Calculated properties

With HSE06, we obtain for Nb3Be2 [P4/mbm] (r2SCAN-relaxed structure) a vF (Fermi-surface average) of 4.53 ×10⁵ m/s.

With PBEsol, we obtain for Rb3Cu8Se6 [C2/m] (r2SCAN-optimized geometry with lattice parameters b < c < a) a vF (Fermi-surface average) of 2.60 ×10⁵ m/s.

With r²SCAN + spin-orbit coupling, we obtain for RbHg2 [Imma] (r²SCAN geometry, a < b < c setting) a vF (Fermi-surface average) of 5.39 ×10⁵ m/s.

Calculations on SrZn11 [I41/amd] (r2SCAN-relaxed structure) with PBEsol yield a vF (Fermi-surface average) of 8.31 ×10⁵ m/s.

With r²SCAN, we obtain for BaAg2Ge2 [I4/mmm] (r2SCAN-relaxed structure) a vF (Fermi-surface average) of 8.36 ×10⁵ m/s.

Calculations on SrNi2P2 [I4/mmm] (r2SCAN-relaxed structure) with LAK yield a vF (Fermi-surface average) of 5.28 ×10⁵ m/s.

With PBEsol, we obtain for tetragonal yttrium dicarbide [I4/mmm] (r2SCAN-relaxed structure) a vF (Fermi-surface average) of 10.1 ×10⁵ m/s.

With r²SCAN + spin-orbit coupling, we obtain for LaRhSi3 [I4mm] (r2SCAN structure) a vF (Fermi-surface average) of 6.26 ×10⁵ m/s.

Calculations on Hf2Ni2Sn [P42/mnm] (r2SCAN-relaxed structure) with LAK yield a vF (Fermi-surface average) of 3.26 ×10⁵ m/s.

With r²SCAN + spin-orbit coupling, we obtain for AuPb3 [I-42m] (r2SCAN-relaxed structure) a vF (Fermi-surface average) of 5.12 ×10⁵ m/s.

With LAK, we obtain for ordered PtCd0.5Zn0.5 [P4/mmm] (r2SCAN-relaxed structure) a vF (Fermi-surface average) of 12.4 ×10⁵ m/s.

With PBEsol, we obtain for SnP3 [R-3m] (r2SCAN structure) a vF (Fermi-surface average) of 7.14 ×10⁵ m/s.

Calculations on Ni2P [P-62m] (r2SCAN structure) with r²SCAN yield a vF (Fermi-surface average) of 3.59 ×10⁵ m/s.

Calculations on Y2Ru3Ge5 [Ibam] (structure optimized with r2SCAN, axes chosen so that b > a > c) with LAK yield a vF (Fermi-surface average) of 3.84 ×10⁵ m/s.

With r²SCAN + spin-orbit coupling, we obtain for Lu6Ni2Ga [Immm] (r²SCAN geometry, a < b < c setting) a vF (Fermi-surface average) of 2.07 ×10⁵ m/s.

With HSE06, we obtain for rhombohedral silver antimony ditelluride (r2SCAN-relaxed structure) (remark: without dispersion, so weakly bound layers or chains may lie too far apart; the lattice has imaginary phonons at 295 K in one or more functionals) a vF (Fermi-surface average) of 4.39 ×10⁵ m/s.

Calculations on HfAu [P4/nmm] (r2SCAN-relaxed structure) with HSE06 yield a vF (Fermi-surface average) of 6.89 ×10⁵ m/s.

With PBEsol, we obtain for Y2Au2Sn [P42/mnm] (r2SCAN-relaxed structure) a vF (Fermi-surface average) of 5.34 ×10⁵ m/s.

With r²SCAN, we obtain for breithauptite (NiSb) [P63/mmc] (r2SCAN structure) a vF (Fermi-surface average) of 8.51 ×10⁵ m/s.

Calculations on AlTi4N3 [P63/mmc] (r2SCAN-relaxed structure) with HSE06 yield a vF (Fermi-surface average) of 3.95 ×10⁵ m/s.

Calculations on Sr2Pd [Pnma] (structure optimized with r2SCAN, axes chosen so that c > a > b) with r²SCAN + spin-orbit coupling yield a vF (Fermi-surface average) of 4.04 ×10⁵ m/s.

With LAK, we obtain for CaPdIn [Pnma] (structure optimized with r2SCAN, axes chosen so that c > a > b) a vF (Fermi-surface average) of 6.49 ×10⁵ m/s.

With PBEsol, we obtain for ZrBr [R-3m] (r2SCAN structure) (remark: without dispersion, so weakly bound layers or chains may lie too far apart; its Fermi surface is small, so slight doping could change this greatly; it has a gap, or nearly one, in some functional, so may be no metal) a vF (Fermi-surface average) of 1.77 ×10⁵ m/s.

Calculations on LuAu3 [Pmmn] (r2SCAN structure, axes a < c < b) with r²SCAN yield a vF (Fermi-surface average) of 8.56 ×10⁵ m/s.